Within r2SCAN+rVV10, polar orthorhombic (Pca21) Hf0.5Zr0.5O2 with C on 6.25% of the cation sites (stress-free, one quasi-random Hf15Zr15C2O64 cell, uniform polarization reversal with oxygen crossing the cation planes, through Pbcm) is found to have a mean travel of the anions relative to the cations of 0.744 Å and an effective charge of an anion over its travel of -2.02 e. Within rev-vdW-DF2, OH/CoSi$_2$(111) adlayer system with Si termination (surface cell area 1.12 nm²) (remark: the surface itself rearranges; lies above a mixture of thinner and denser layers in rev-vdW-DF2) is found to have a work function (11.7 per nm²) of 4.83 eV and a mean Bader charge per adsorbate (11.7 per nm²) of -0.79 e. An O atom (bonded to 1 In and 2 Ga at 1.84 to 2.14 Å) in amorphous InGaZnO4 of low density (5.24 g/cm³) (defect-free, quenched sample 7) was studied in r2SCAN with semicore states (remark: such values missed their lab check; a learned potential made the glass), where its quadrupole coupling C_Q of ¹⁷O equals 5.23 MHz. A Si atom (in H6NSi2; bonded to 3 H and N; one of 2 alike) of reacted trisilylamine (split into H6NSi2 (on Si) and SiH3 (on O)) on dried a-SiO$_2$ with strained, exposed Si atoms and 1.4 free OH groups per nm² (adsorbate coverage of 0.69 per nm²) was studied in PBEsol ΔSCF on r2SCAN+rVV10 geometries (remark: not checked against measurements; one small patch, and a learned potential made the glass; the surface is metastable, as it has a lower form; other products may be lower), where its core-level Si 2p3/2 binding-energy shift (relative to Si bonded to 3 H and N in gaseous SiH3(NSi2H6)) equals -0.26 eV. Within CCSD(T)//ωB97X-D3(BJ), gaseous Pb(OH)3 (name: trihydroxolead) (remark: not checked against measurements) is found to have a vertical ionization energy of 9.35 eV, an adiabatic ionization energy of 8.61 eV, a vertical electron affinity of 3.11 eV, an adiabatic electron affinity of 3.77 eV and an anion vertical detachment energy of 4.21 eV. Within PBEsol + Boltzmann transport with a constant mean free path, LaRh2B2C (I4/mmm) (r2SCAN structure) (remark: not checked against measurements) is found to have a transverse orbital magnetoresistance Δρ/ρ (averaged over three axes, with field times mean free path at 100 T nm) of 1.0 %, a transverse orbital magnetoresistance Δρ/ρ (averaged over three axes, with field times mean free path at 1000 T nm) of 27 %, a longitudinal orbital magnetoresistance Δρ/ρ (averaged over three axes, with field times mean free path at 100 T nm) of 0.24 % and a longitudinal orbital magnetoresistance Δρ/ρ (averaged over three axes, with field times mean free path at 1000 T nm) of 7.2 %. Within DFT-PBEsol, N lattice sites left vacant at random in Mo$_2$N (I4$_1$/amd) (concentration 19% on the nitrogen sublattice, 6.2 per 100 sites overall) (remark: the perfect host distorts too; even the perfect host changes shape in PBEsol, so it may not keep this structure) is found to have a typical distance from N to the nearest N of 2.83 Å, a typical distance from N to the nearest Mo of 2.08 Å and a typical distance from Mo to the nearest Mo of 2.71 Å. Within ωB97M-V//ωB97X-D3(BJ), the gas-phase dissociation VOCl2⁺ → VOCl + Cl⁺ (remark: not checked against measurements; unsure, as CCSD(T) disagrees) is found to have a dissociation energy at 0 K of 6.77 eV. An O atom (bonded to 2 Ga and 2 Zn at 1.86 to 2.14 Å) in gallium zinc oxide (amorphous, 5 Ga per 1 Zn) (pristine structure from quench run 1) was studied in LAK on r2SCAN geometries (remark: such values missed their lab check; a learned potential made the glass), where its quadrupole coupling C_Q of ¹⁷O equals -1.93 MHz. Within rev-vdW-DF2, atomic O adsorbed on N-terminated ε-TaN(10-11) is found to have a net Bader charge on the adsorbate of -1.14 e, a work function change on adsorption (one adsorbate per 1.12 nm²) of 0.15 eV and a highest harmonic wavenumber of the adsorbate of 611 cm-1. the gas-phase ion-pair formation e⁻ + BCl2(StBu) → BCl2⁻ + StBu⁺ (rearranged) + e⁻ was studied in ωB97M-V//ωB97X-D3(BJ) (remark: not checked against measurements), where its thermochemical threshold energy at 0 K equals 9.35 eV. The C$_\text{N}$-V$_\text{O}$ associate in sinoite (N$_2$OSi$_2$) (q = -1) was studied in DFT (r2SCAN) (remark: such values missed their lab check), where its initial-state N 1s binding-energy shift from the perfect crystal (one atom 3.5 Å from the defect's centre, the higher in value of 2 sorts there) equals -0.38 eV, its initial-state N 1s binding-energy shift from the perfect crystal (mean over 2 atoms 3.8 Å from the defect's centre) equals -0.46 eV, its initial-state O 1s binding-energy shift from the perfect crystal (one atom 3.9 Å from the defect's centre) equals -0.83 eV and its initial-state O 1s binding-energy shift from the perfect crystal (one atom 4.0 Å from the defect's centre) equals -0.84 eV. Within r2SCAN+rVV10, NH2 adsorbed on fluorinated rutile TiO2(110), with 5.2 terminal F and 5.2 bridging F per nm² (coverage 0.87 per nm², intact) (remark: the surface is metastable, as it has a lower form) is found to have a deformation energy of the surface of 0.92 eV, a deformation energy of the adsorbate of 0.08 eV, an interaction energy of the deformed adsorbate and surface of -1.61 eV, a nonlocal dispersion term of the adsorption energy of -0.16 eV, a zero-point energy change on adsorption of 0.14 eV and a highest harmonic wavenumber of the adsorbate of 3532 cm-1. The band of the antisymmetric Si-N stretch of NH bonded to two Si (one mode per cell) at the reacting site after the step N-H* + SiMe2(NMe2)2 → N-SiMe2(NMe2)* + HNMe2 on β-phase Si$_3$N$_4$ (0001) surface with areal densities of 6.0 NH$_2$/nm² and 6.0 NH/nm² (cell area 1.5 nm²) was studied in rev-vdW-DF2 (remark: such values missed their lab check in r2SCAN+rVV10; the product may have lower forms), where its harmonic wavenumber equals 954 cm-1. V_O near the a-Al$_2$O$_3$/a-InGaZnO$_4$ interface (z = 2.5 Å into a-InGaZnO$_4$ (z = 0 at interface 2), bonding neighbors: 1 Ga, 2 In, 1 Zn) was studied in TASK (remark: one site in one model; a metastable level in HSE06; the glass itself may hold the carrier; a nearby site is lower; a lower state of another sort isn't counted; a lower structure may be missing; the same calculation in HSE06 missed its lab check), where its transition level above valence band of amorphous InGaZnO4 (+2/+1) equals 2.40 eV. Within PBE0-D3(BJ)/SMD//B3LYP-D4 with 12 explicit outer waters, the reaction [Ga(H$_2$O)$_6$]³⁺ + C$_3$H$_5$O$_3$⁻ ⇌ [Ga(C$_3$H$_5$O$_3$)(H$_2$O)$_4$]²⁺ + 2 H$_2$O in aqueous solution (ligand, in any protonation state: L-lactate) (remark: the same calculation in ωB97M-V/SMD missed its lab check; the method's mean absolute error on like measurements is 2.2 log units) is found to have a log10 of the binding constant at 25 °C of 8.1. B$_\text{Hf}$ in CdI2-type HfS$_2$ was studied in hybrid DFT (HSE06), where its distance from the B atom to its nearest neighbour, S (charge +1) equals 1.83 Å, its displacement of the B atom from the lattice site (charge +1) equals 1.34 Å, its distance from the B atom to its nearest neighbour, S (charge -1) equals 1.84 Å and its displacement of the B atom from the lattice site (charge -1) equals 1.23 Å. An O atom (neighbours Ga at 1.90 Å (which has 5 O), In at 2.10 Å (6 O), In at 2.13 Å (5 O), Ga at 2.24 Å (5 O); 3.43 Å from the defect) at an O vacancy holding one H (charge +1; as H on metal; the missing O was bonded to 1 In and 2 Ga; nearest metals Ga at 1.8 Å, In at 2.0 Å, Ga at 2.7 Å, Ga at 3.0 Å and In at 3.2 Å) in indium gallium oxide (amorphous, 1 In per 1 Ga) was studied in r2SCAN ΔSCF (remark: not checked against measurements; a learned potential made the glass; without the cell's charged background, about 0.2 eV higher per unit of positive charge), where its core-level O 1s binding-energy shift (relative to its element's mean in the defect-free film) equals -0.06 eV. Within LDA on r2SCAN+rVV10 geometries, wurtzite AlN with Si replacing Al at the 180° domain wall on (21-30) (IDB* wall with one kink per 2.5 unit cells, moving by kink propagation, q = +1, wall area per defect 82 Å²) (remark: not checked against measurements) is found to have a barrier for the same area of wall without the defect of 0.976 eV. Within r2SCAN+rVV10, an Al atom (bonded to Cl, and to O of the surface) of intact adsorbed AlCl on hydroxylated α-Al$_2$O$_3$ (0001) facet with bridge-bonded OH at a surface concentration of 15.3/nm² (adsorbate coverage of 0.73 per nm²) (remark: partly dissociated, with a bond stretched by over 18%) is found to have a bond length Al-Cl of 2.54 Å, a bond length Al-O (to the surface) of 2.01 Å and a height above the adsorbate-free surface's top heavy atom of 1.8 Å. the fluorinated (110) surface of rutile SnO$_2$ bearing 4.7 terminal and 4.7 bridging F atoms per nm², following uptake of 6.2 HF molecules per nm² (1.29 nm² surface cell) was studied in HSE06//r2SCAN+rVV10 (remark: a rebuilt layer, which a real surface needn't reach; sensitive to the slab's thickness), where its highest occupied level of the slab's upper half (relative to vacuum) equals -9.40 eV and its lowest unoccupied level of the slab's upper half (relative to vacuum) equals -6.33 eV. H interstitial in amorphous In-Ga-Zn-O (In:Ga:Zn = 1:3:2) (N = 168 atoms, sample 7) was studied in HSE06 (relaxed in HSE06) + transition-state theory with r2SCAN prefactors (remark: a learned potential made the glass; the activation energy is too high, to judge by measurements), where its log10 of the defect's diffusivity in cm²/s (charge +1, at 100 °C) equals -16.3, its log10 of the defect's diffusivity in cm²/s (charge +1, at 200 °C) equals -13.2, its log10 of the defect's diffusivity in cm²/s (charge +1, at 300 °C) equals -11.2 and its log10 of the defect's diffusivity in cm²/s (charge +1, at 400 °C) equals -9.9. wurtzite-type GaN with scandium substituted on 25% of the cation sites ((0001) film, 0% epitaxial strain, one Ga$_{36}$Sc$_{12}$N$_{48}$ SQS supercell) was studied in r2SCAN+rVV10, where its density equals 5.366 g/cm³, its effective polar phonon frequency (perpendicular to c) equals 544 cm-1 and its effective polar phonon frequency (along c) equals 481 cm-1. Within a mean-field microkinetic model on r2SCAN+rVV10//rev-vdW-DF2 (worse than guessing on published processes), thermal ALD, film: NiSi$_2$, starting surface: NiSi$_2$(111), Si-terminated, pulse sequence: NiCl$_2$, SiH$_3$CH$_3$ (doses: 10 Pa for 2 s then 100 Pa for 10 s, with 5 s purges) (remark: this model missed its lab check; growth from the precursor alone may be false; some by-products' volatility is assumed; saturation is unsure, as dense layers rebuild the surface; self-limited growth; the amount may depend on the film's assumed reach) is found to have a net Ni growth per cycle (400 °C) of 17 atoms/nm² and a net Si growth per cycle (400 °C) of 34 atoms/nm². Within DFT (r2SCAN), copper impurity at the CSL Σ5 (310)[001] symmetric tilt boundary in fcc iridium (Γ = 1/0.94 atoms/nm²) (remark: this method missed its lab check) is found to have a segregation energy from a substitutional site in bulk Ir (negative if bound) (most stable site) of -0.23 eV. Within harmonic transition-state theory on optB88-vdW//rev-vdW-DF2, the H-transfer step from adsorbed CH$_2$NC to the Ru(0001) surface, CH$_2$NC* → CHNC* + H* (remark: the same calculation in rev-vdW-DF2 missed its lab check on barriers) is found to have a log10 of the forward rate constant in s⁻¹ (200 °C) of 8.3, a log10 of the forward rate constant in s⁻¹ (300 °C) of 9.0, a log10 of the forward rate constant in s⁻¹ (400 °C) of 9.6 and a log10 of the backward rate constant in s⁻¹ (300 °C, per site at unit coverages) of 8.2. Within PBE0-D3(BJ), the gas-phase reaction ZnCl2(SMe2) → ZnCl2 + Me2S is found to have a Zn-S distance to the leaving ligand in the reactant of 2.427 Å, a total Wiberg-Mayer bond order to the leaving ligand of 0.22, a relaxed force constant of the bond that breaks of 60 N/m, a Bader charge on the leaving ligand in the reactant of 0.17 e and an electronic dissociation energy to unrelaxed fragments of 113 kJ/mol. Within DFT (r2SCAN), interstitial Sn in amorphous Al$_2$O$_3$ (total cell charge +1, mean over cells of the lowest-energy site) (remark: a learned potential made the glass) is found to have a Bader charge of Sn of 0.78 e and a net spin moment of 1 μB. Within PBEsol on r2SCAN+rVV10 geometries, the 180-degree domain wall lying in (010) in ferroelectric Pca21 Hf$_{0.929}$Si$_{0.071}$O$_2$ (phase flip of the tetragonal pattern, polar layers coincident across the wall, Pbca-like local stacking, a single random decoration of 168 lattice sites) (remark: not checked against measurements) is found to have a wall energy of 6 mJ/m². the gas-phase reaction InHI2 → InI2 + H was studied in a collision-limit estimate on CCSD(T)//PBE0-D3(BJ) (remark: not checked against measurements), where its log10 of an upper bound on the high-pressure rate constant in s⁻¹ (200 °C) equals -12.8, its log10 of an upper bound on the high-pressure rate constant in s⁻¹ (300 °C) equals -7.7 and its log10 of an upper bound on the high-pressure rate constant in s⁻¹ (400 °C) equals -4.1. Within DFT-PBEsol, Al$_3$NiY (Pnma) (r²SCAN geometry, b < a < c setting) is found to have a ballistic conductance per area (across the (001) plane) of 0.236 ×10¹⁵ S/m², a ballistic conductance per area (across the (100) plane) of 0.288 ×10¹⁵ S/m², a ballistic conductance per area (across the (010) plane) of 0.604 ×10¹⁵ S/m², a ballistic conductance per area (across the (110) plane) of 0.555 ×10¹⁵ S/m², a ballistic conductance per area (across the (101) plane) of 0.281 ×10¹⁵ S/m² and a ballistic conductance per area (across the (011) plane) of 0.574 ×10¹⁵ S/m². GaAs (F-43m) with Zn on 3.7% of the Ga sites (8.1×10²⁰ cm⁻³) (periodic array of neutral dopants, at the undoped r2SCAN lattice, no spin-orbit coupling) was studied in DFT (r2SCAN) (remark: not checked against measurements), where its Fermi level below the valence band edge equals 0.248 eV and its Fermi level below the conduction band edge equals 1.143 eV.